First-principles data

* Zr4O7Te (Pmm2), +2.4% uniaxial strain along [010]: PBEsol lattice constant a 3.428 Å, lattice constant b 3.859 Å, lattice constant c 12.98 Å, density 5.845 g/cm³, mean distance to the nearest neighbour 2.109 Å, shortest distance from O to its first shell of neighbours 1.971 Å
* ErLiH2F2 (R3m), at 8 GPa: PBEsol lattice constant a 3.677 Å, lattice constant c 15.51 Å, density 5.874 g/cm³, mean distance to the nearest neighbour 2.014 Å, mean distance from the Er site to its first shell of neighbours 2.043 Å
* trigonal IrCo2Ni (P3m1), +0.5% uniaxial strain parallel to [1-100]: PBE lattice constant a 2.625 Å, lattice constant c 16.35 Å, density 12.60 g/cm³, mean distance to the nearest neighbour 2.497 Å, shortest distance from Ir to its first shell of neighbours 2.602 Å, longest distance from Ir to its first shell of neighbours 2.628 Å
* orthorhombic Co7Cu3 (Amm2), -1% uniaxial strain parallel to [010]: PBEsol lattice constant a 4.017 Å, lattice constant b 2.430 Å, lattice constant c 21.72 Å, density 9.447 g/cm³, mean distance to the nearest neighbour 2.426 Å, shortest distance from Co to its first shell of neighbours 2.419 Å
* tetragonal Hf2Ni2Al (P4/mbm): PBE lattice constant a 6.984 Å, lattice constant c 3.299 Å, density 10.35 g/cm³, mean distance to the nearest neighbour 2.594 Å, shortest distance from Hf to its first shell of neighbours 2.590 Å, longest distance from Hf to its first shell of neighbours 2.671 Å
* InAl4As4Sb (Imm2): LDA lattice constant a 4.115 Å, lattice constant b 4.116 Å, lattice constant c 29.07 Å, density 4.346 g/cm³, mean distance to the nearest neighbour 2.492 Å, shortest distance from Al to its first shell of neighbours 2.457 Å
* trigonal ordered Mg0.25Zn0.75O (P3m1), at 12 gigapascals: PBEsol lattice constant a 3.180 Å, lattice constant c 20.13 Å, density 5.358 g/cm³, mean distance to the nearest neighbour 1.925 Å, shortest distance from Mg to its first shell of neighbours 1.910 Å, longest distance from Mg to its first shell of neighbours 1.931 Å
* CoNiSi4 (C2/m), +3% uniaxial strain along [001]: PBE lattice constant a 12.57 Å, lattice constant b 3.766 Å, lattice constant c 6.808 Å, density 4.809 g/cm³, mean distance to the nearest neighbour 2.327 Å, shortest distance from Si to its first shell of neighbours 2.321 Å